Crystal  Space group  Case  Theory  Remark  Result
H-Si(111) surface with each top Si atom singly terminated  -  etch step (*Si)SiI3 → *SiI + SiI2(g) (SiI2 leaving), 1.15 nm² cell  r2SCAN+rVV10  -  d(Si–I) of the new bond in the product 2.48 Å
SiH₄ on the bare palladium (111) surface  -  coverage 0.95 per nm², reacted: split into SiH (on Pd) and 3 × H (on Pd), 3 Si-H bonds opened  vdW-DF2  -  shortest bond from adsorbate Si to surface Pd 2.28 Å
Ge  Fd3̄m  periodically ordered alloy containing 1 Sn_Ge per 8 Ge lattice sites, neutral Ge7Sn cell of symmetry P-43m, in tension along [111], other stresses relaxed  HSE06 on r2SCAN geometries  not checked against measurements; a rough estimate, from a coarse k-mesh; earlier instabilities weren't tested  tensile σ_ideal (estimated at r2SCAN ε_peak) 13.9 GPa
elementary step AlH₃F* + TiF₃* → TiHF₃* + AlH₂F* on Al-terminated Al₃Ti(110)  -  -  rev-vdW-DF2  -  Al-H bond length in the transition state (breaking bond) 2.12 Å; TS H···Ti distance (bond formation) 3.09 Å; absolute value of the transition-state imaginary frequency, frozen slab 267 1/cm; net adsorbate charge at the transition state from Bader analysis -3.24 e; ZPE correction to Ea,fwd -0.05 eV
amorphous indium gallium zinc oxide with an atomic ratio of In:Ga:Zn = 2:1:3  -  Zn atom (bonded to 4 O at 1.93 to 2.05 Å), defect-free, quenched sample 2  r2SCAN with semicore states  such values missed their lab check; a learned potential made the glass  QCC C_Q for Zn-67 9.5 MHz
hydroxylated monoclinic ZrO2(001), with 7.5 bridging OH per nm²  -  reaction O-H* + MoO2Cl2 → O-MoO2Cl* + HCl (first ligand exchange), 1.07 nm² cell  r2SCAN+rVV10  -  d(Mo-O) of the new bond, product 2.22 Å
initially bare RuAl(110), after adsorbing 8.0 Cl per nm²  -  reaction 1/2 Cl2(g) → Cl(surface), 1.00 nm² cell  rev-vdW-DF2//r2SCAN+rVV10  r2SCAN+rVV10 missed its lab check; r2SCAN+rVV10's magnetism here may be an artefact  mean reaction energy between zero coverage and this coverage -2.19 eV; avg. reaction energy, initial coverage 4.0 nm⁻², final coverage as stated -2.12 eV
MoS₂ nanosheet one layer thick, carrying 5.7 H adatoms per square nanometre  -  1.40 nm² cell  r2SCAN+rVV10  from a provisional projection; this coverage is unstable against its neighbours, or a lower structure was missed  mean H-Mo ICOHP for added H bonded to 3 Mo -1.82 eV; mean hydrogen–molybdenum bond order (ICOBI) for added hydrogen bound to 3 Mo 0.26
SiH₂ on a tetragonal MoSi₂(110) surface terminated by both Mo and Si atoms  -  -  rev-vdW-DF2  -  shortest Si_ads–Si_surf distance 2.28 Å; shortest Si–Mo bond length between adsorbate and surface 2.61 Å; shortest H–Mo bond length between adsorbate and surface 1.84 Å; longest silicon-hydrogen bond length in the adsorbate 1.80 Å
(0001)-oriented 4H-SiC in which every outermost silicon atom carries one hydrogen atom  -  etch step (*C)3SiF + HF(g) → (*C)2SiF2 + *CH (HF breaking the Si-C back bond), 0.98 nm² cell  HSE06-D3(BJ)//r2SCAN+rVV10  not checked against measurements; on the hexagonally stacked one of this polytype's two terraces  reactant adsorption energy (negative if bound) -0.24 eV; product energy relative to the separated reactants 0.93 eV
Al(N(CH3)2)(C2H5) adsorbed on Al-terminated Al3Ta(110)  -  -  rev-vdW-DF2  -  internal C-N bond length of the adsorbate 1.48 Å
crystalline germanium (Fd-3m) with 8.1×10²⁰ cm⁻³ of silicon impurities occupying 1.85% of the lattice sites  -  periodic array of neutral dopants, at the undoped r2SCAN lattice, no spin-orbit coupling, conduction band edge taken at L  LAK on r2SCAN geometries  not checked against measurements  conduction electron group velocity as a fraction of the undoped band's at the filling level for one electron per dopant atom, corrected for folding by the dopant superlattice 0.99; unfolded conduction-band spectral weight at the Fermi level expected for one electron per dopant 99 %; projection of the conduction band onto Si atoms at the Fermi energy for one electron per dopant atom 1.8 %; projected weight of the undoped conduction band on the atom to be replaced, at the level one electron per dopant would reach 1.9 %